Calculated properties

With r²SCAN+rVV10, we obtain for a freestanding (-111)-oriented monoclinic HfO2 (P21/c) thin film with a thickness of 2 cation layers (with 4 adsorbed H2O per face in a 44 Å² surface unit cell) (remark: not checked against measurements) a Δd_1,2/d_bulk (cation layers counted from the surface, average of both surfaces) of -0.3 %.
Calculations on a slab model of the orthorhombic Pca21 ZrO2 (011) surface (free-standing, 8 cation layers) (P along [001], double-sided H2O adsorption (1 per face) with 1 H⁺ removed at P+ and re-adsorbed at P−, all per 38 Å² cell) with r²SCAN+rVV10 (remark: not checked against measurements) yield a cation interlayer relaxation Δd_1,2 vs. bulk (counted from the P+ surface) of -22.5 %, a cation interlayer relaxation Δd_2,3 vs. bulk (counted from the P+ surface) of 11.0 %, a cation interlayer relaxation Δd_3,4 vs. bulk (counted from the P+ surface) of -3.3 %, a cation interlayer relaxation Δd_4,5 vs. bulk (counted from the P+ surface) of 2.4 %, a cation interlayer relaxation Δd_5,6 vs. bulk (counted from the P+ surface) of -2.0 % and a cation interlayer relaxation Δd_6,7 vs. bulk (counted from the P+ surface) of 3.7 %.
With r²SCAN+rVV10, we obtain for a free-standing (110) film of 12 cation layers cut from polar orthorhombic (Pca21) Hf0.5Zr0.5O2 (polar axis c, Hf and Zr in alternate planes, bare) (remark: this method missed its lab check) a Δd_1,2/d_bulk (cation layers counted from the surface, average of both surfaces) of -17.4 %, a Δd_2,3/d_bulk (cation layers counted from the surface, average of both surfaces) of 7.7 %, a Δd_3,4/d_bulk (cation layers counted from the surface, average of both surfaces) of -4.7 %, a Δd_4,5/d_bulk (cation layers counted from the surface, average of both surfaces) of 1.7 %, a Δd_5,6/d_bulk (cation layers counted from the surface, average of both surfaces) of -1.3 % and a Δd_6,7/d_bulk (cation layers counted from the surface, average of both surfaces) of 0.6 %.